r2SCAN-L run on VTiGe [I4/mmm] (remark: doubtful: it includes the strain energy of another functional's geometry) finished: heat of formation = -0.56 eV/atom
rVV10 run on ordered TiS0.5Se0.5Te [Pm] finished: heat of formation = -0.97 eV/atom
LDA run on ScKS2 [P-3m1] finished: heat of formation = -2.08 eV/atom
r2SCAN+rVV10 run on GaMn2Ti [Fm-3m] (remark: doubtful) finished: heat of formation = -0.32 eV/atom
HSE06 run on RuMoNb [P4/nmm] finished: heat of formation = -0.18 eV/atom
HSE06 run on MoWVSi6 [Fmm2] finished: heat of formation = -0.46 eV/atom
PBEsol run on K2GeH6 [P-3m1] finished: heat of formation = -0.05 eV/atom
r2SCAN+SOC run on VWN [C2/m] finished: heat of formation = -0.53 eV/atom
r2SCAN+D3(BJ)+SOC run on Ti3VC2Sn2 [P3m1] finished: heat of formation = -0.75 eV/atom
PBEsol run on Cd3PbSeS3 [Cm] finished: heat of formation = -0.52 eV/atom
PBEsol run on Mo4N3 [Cmmm] finished: heat of formation = -0.42 eV/atom
r²SCAN run on kesterite ZnAg2SiSe4 finished: heat of formation = -0.47 eV/atom